First-principles data

* FePS (P2₁/c), (010) face, outermost layer PS, subsurface 2 Fe: DFT-r2SCAN surface energy σ 1.4 J/m2
* Heusler Co₂VGa, (111) face, outermost layer a half layer of Ga, subsurface Co: DFT-r2SCAN surface energy σ 2.8 J/m2
* β-WB (Cmcm), (010) face, outermost layer B, subsurface W: DFT-r2SCAN surface energy σ 2.6 J/m2
* double perovskite Sr₂CuTeO₆, (001) face, outermost layer a half layer of Sr, subsurface O: DFT-r2SCAN surface energy σ 1.2 J/m2
* Ca2RhAl3 (P63/mmc), (10-11) surface, ending in half a plane of Rh over 2 Al: DFT-r2SCAN surface energy σ 1.2 J/m2
* Ca4Mn2O7 (Cmce), (201) surface, ending in CaO over 2 O, Ca, Mn and O: r2SCAN+U surface energy σ 1.2 J/m2
* ZnGa₂GeN₄ (I-42m), (101) face, outermost layer a half layer of Zn, subsurface N: DFT-r2SCAN surface energy σ 2.5 J/m2
* Cs₃SmP₂S₈ (P2₁/c), (101) face, outermost layer Cs (out of CsS), subsurface a half layer of S, S, S (out of CsS), CsS, 2 P (out of CsP₂S), CsS (out of CsP₂S), Sm, 2 S, Cs (out of CsS), 2 S, a half layer of S, S, S (out of CsS) and 2 S: r2SCAN+rVV10 surface energy σ 0.2 J/m2
* chromium titanium sulfide (CrTi₂S₆) (C2/m), (10-1) face, outermost layer S, subsurface S, Ti and S: r2SCAN+rVV10 surface energy σ 0.3 J/m2
* K3Ta2S11 (C2/c), (11-1) surface, ending in KS over KS and S: r2SCAN+rVV10 surface energy σ 0.2 J/m2
* thortveitite-type Mn₂P₂O₇, (010) face, outermost layer Mn, subsurface 2 O: r2SCAN+U surface energy σ 0.8 J/m2
* CoPSe (Pbca), (100) face, outermost layer PSe, subsurface Co: DFT-r2SCAN surface energy σ 1.2 J/m2